Calculated properties

r2SCAN meta-GGA run on Na2HgSiS2Se2 (space group Fmm2) finished: density = 3.922 g/cm³, mean distance to the nearest neighbour = 2.377 Å, lattice constant a = 7.942 Å, lattice constant b = 8.149 Å, lattice constant c = 13.00 Å, mean distance from the Na site to its 4 nearest neighbours = 2.773 Å
HSE06 hybrid DFT run on Ba2Ag2O3 (space group C2/m) finished: calculated band gap = 3.1 eV
DFT (PBEsol) run on HfZrCu (space group P4/mmm), keeping the HfTiCu lattice finished: resistivity times mean free path, ρλ (along c) = 19.21 10⁻¹⁶ Ω m²
SG4 run on LiSrP (space group P-6m2) finished: volume = 22 Å³ per atom
DFT (PBEsol) run on Ta2MoSi (space group Ama2) finished: lowest optical phonon at the zone centre (negative if imaginary) = 101.3 cm⁻¹, electron-phonon coupling constant λ = 0.374, electrons' mean free path at 300 K = 4.074 nm
PET-MAD-S 1.6 (machine-learned potential) run on HfZr2Co3Zn3In3 (space group Imm2), (001) in-plane biaxial strain of +1.5% (remark: without LO-TO splitting) finished: highest zone-center phonon = 227 cm⁻¹
DFT (PBEsol) run on Ga2MoWO8F2 (space group P-4m2) finished: hole mass (harmonic mean over directions) = 2.278 m_e, shear modulus (Hill average) = 46.95 GPa, Young's modulus (Hill average) = 122.0 GPa, highest zone-centre vibration of the computed cell = 1005 cm⁻¹, Poisson's ratio (Hill average) = 0.299, longitudinal speed of sound in a polycrystal = 5.572 km/s
HSE06 hybrid DFT run on Ca2Sb2O7 (space group C2/m) (remark: without LO-TO splitting) finished: highest zone-center phonon = 864 cm⁻¹
HISS run on Mg2Mn3O8 (space group P63mc) (remark: doubtful: the cells may differ in a second way, such as a distortion that only some of them made, so their differences needn't come from the stated change) finished: calculated band gap = 4.1 eV
WC run on A15 V3Au (space group Pm-3n) finished: density of states within about 0.2 eV of the Fermi level = 1.757 states/eV per atom
PET-OMAD-S (machine-learned potential) run on Rb2TeO3 (space group P321), -0.75% biaxial strain in the (0001) plane (remark: without LO-TO splitting) finished: highest zone-center phonon = 736 cm⁻¹
r2SCAN meta-GGA run on YCu5As (space group P4/mmm) finished: density = 7.148 g/cm³, mean distance to the nearest neighbour = 2.573 Å, lattice constant a = 4.071 Å, lattice constant c = 6.751 Å, mean distance from the Cu site to its first shell of neighbours = 2.699 Å
DFT (PBEsol) run on Sc3CuO6 (space group P-1), (010) in-plane biaxial strain of +1.5% (remark: without LO-TO splitting) finished: highest zone-center phonon = 658 cm⁻¹
r2SCAN meta-GGA run on Cs2ZrBr6 (space group P-3m1) finished: mean electronic relative permittivity = 3.302, long-wavelength refractive index (mean over directions) = 1.817, birefringence (extraordinary less ordinary index) = -0.026
HSE06 hybrid DFT run on HgBe3S2Se2 (space group Pmm2) finished: density = 5.139 g/cm³, mean distance to the nearest neighbour = 2.216 Å, lattice constant a = 3.642 Å, lattice constant b = 3.676 Å, lattice constant c = 10.85 Å, mean distance from the Be site to its 4 nearest neighbours = 2.191 Å
DFT-LDA run on CaMgGa2Al (space group F222) finished: density of states within about 0.4 eV of the Fermi level = 0.266 states/eV per atom
BEEF-vdW run on Cs2OsO2Cl4 (space group C2/m) finished: volume = 30 Å³ per atom
HSE06 hybrid DFT run on MnRu2Ga (space group R-3m) finished: density of states within about 0.4 eV of the Fermi level = 0.492 states/eV per atom, largest spin moment on one atom = 3.699 μB
HSE12 run on Zn2ScPd2 (space group C2/m) finished: volume = 16 Å³ per atom
HSE06 hybrid DFT run on Cd2Sn2AsSb3 (space group C2) finished: formation energy = -0.1 eV per atom
HSE06 hybrid DFT run on Hf2CuRh (space group P4/mmm) finished: volume = 17 Å³ per atom
DFT-LDA run on GeNb2GaSb2 (space group P-4m2) finished: density of states within about 0.2 eV of the Fermi level = 0.323 states/eV per atom
optPBE-vdW run on CrMn2Ni (space group Fm-3m), (001) in-plane biaxial strain of +2.4% (remark: doubtful) finished: volume = 12 Å³ per atom
PET-OMat-S (machine-learned potential) run on Y2Sc2InN5 (space group Immm) finished: lowest optical phonon at the zone centre (negative if imaginary) = 83.80 cm⁻¹
RPA@r2SCAN run on AlIn2Se2P2 (space group C2/m) finished: formation energy = -0.3 eV per atom
r2SCAN meta-GGA run on CdAs2 (space group P-3m1) finished: volume = 22 Å³ per atom
HISS run on VSn2S5Se (space group P3m1) finished: magnetic moment = 0.1 μB per atom
HSE06+D3 run on Bi2SSe2 (space group R-3m) finished: calculated smallest direct gap = 0.903 eV
PET-MAD-S 1.6 (machine-learned potential) run on GaNbO4 (space group C2/m), +4.5% biaxial strain parallel to (010), zero out-of-plane strain finished: lowest optical phonon at the zone centre (negative if imaginary) = 111.7 cm⁻¹
r2SCAN meta-GGA run on Pd7Cd (space group Fm-3m) finished: lowest optical phonon at the zone centre (negative if imaginary) = 91.32 cm⁻¹
DFT (PBEsol) run on In6P5As (space group P-4m2) finished: calculated band gap = 0.4 eV
SevenNet-l3i5+D3(BJ) (machine-learned potential) run on In2Ga4PSb5 (space group P3m1) finished: elastic constant C44 = 14.40 GPa, Poisson's ratio (Hill average) = 0.321, Vickers hardness (empirical estimate) = 2.607 GPa, longitudinal speed of sound in a polycrystal = 3.447 km/s, transverse speed of sound in a polycrystal = 1.770 km/s, elastic Debye temperature = 192.5 K